formula	space group	system	theory	remark	result
titanium monocarbide	Fm$\bar{3}$m, No. 225	W impurity, element-rich limits at μ$_{i}$ = μ$_{i}$(pure element) or where a vacancy formation energy reaches zero, other compounds neglected	optB86b-vdW on r2SCAN geometries	not checked against measurements; a lower, disordered structure isn't counted; this route is in doubt	equilibrium activation energy for diffusion by the interstitial mechanism, relative to its most stable site (Ti-rich limit) 10.90 eV; equilibrium activation energy for diffusion by the interstitial mechanism, relative to its most stable site (C-rich limit) 11.76 eV
nickel monosilicide	Pnma, No. 62	Mo impurity, element-rich limits at μ$_{i}$ = μ$_{i}$(pure element) or where a vacancy formation energy reaches zero, other compounds neglected	RPBE on r2SCAN geometries	not checked against measurements	equilibrium activation energy for diffusion by the interstitial mechanism, relative to its most stable site (Ni-rich limit) 3.43 eV; equilibrium activation energy for diffusion by the interstitial mechanism, relative to its most stable site (Si-rich limit) 4.36 eV
ditantalum nitride	P$\bar{3}$1m, No. 162	Mn impurity, element-rich limits at μ$_{i}$ = μ$_{i}$(pure element) or where a vacancy formation energy reaches zero, other compounds neglected	PBEsol on r2SCAN geometries	not checked against measurements	equilibrium activation energy for diffusion by the interstitial mechanism, relative to its most stable site (Ta-rich limit) 4.41 eV; equilibrium activation energy for diffusion by the interstitial mechanism, relative to its most stable site (N-rich limit) 5.99 eV
Ti2N	P42/mnm	dissolved Pt, rich limits set by the pure elements or spontaneous vacancies, ignoring other compounds	PBEsol on r2SCAN geometries	not checked against measurements	equilibrium activation energy for diffusion by the interstitial mechanism, relative to its most stable site (Ti-rich limit) 1.80 eV; equilibrium activation energy for diffusion by the interstitial mechanism, relative to its most stable site (N-rich limit) 3.66 eV
pentatitanium trisilicide	P6$_{3}$/mcm, No. 193	Sn impurity, element-rich limits at μ$_{i}$ = μ$_{i}$(pure element) or where a vacancy formation energy reaches zero, other compounds neglected	PBEsol on r2SCAN geometries	not checked against measurements; this route is in doubt	equilibrium activation energy for diffusion by the interstitial mechanism, relative to its most stable site (Ti-rich limit) 4.44 eV; equilibrium activation energy for diffusion by the interstitial mechanism, relative to its most stable site (Si-rich limit) 3.09 eV
tungsten mononitride	Pm$\bar{3}$m, No. 221	Ru impurity, element-rich limits at μ$_{i}$ = μ$_{i}$(pure element) or where a vacancy formation energy reaches zero, other compounds neglected	optB86b-vdW on r2SCAN geometries	not checked against measurements; this route is in doubt	equilibrium activation energy for diffusion by the interstitial mechanism, relative to its most stable site (W-rich limit) 5.11 eV; equilibrium activation energy for diffusion by the interstitial mechanism, relative to its most stable site (N-rich limit) 6.19 eV
MoSi2	I4/mmm	dissolved Ti, rich limits set by the pure elements or spontaneous vacancies, ignoring other compounds	r²SCAN	not checked against measurements; may not be converged with the cell's size; this route is in doubt	equilibrium activation energy for diffusion by the interstitial mechanism, relative to its most stable site (Mo-rich limit) 6.89 eV; equilibrium activation energy for diffusion by the interstitial mechanism, relative to its most stable site (Si-rich limit) 8.01 eV
Ta4N5	I4/m	dissolved Co, rich limits set by the pure elements or spontaneous vacancies, ignoring other compounds	PBEsol on r2SCAN geometries	not checked against measurements; this route is in doubt	equilibrium activation energy for diffusion by the interstitial mechanism, relative to its most stable site (Ta-rich limit) 5.58 eV; equilibrium activation energy for diffusion by the interstitial mechanism, relative to its most stable site (N-rich limit) 5.93 eV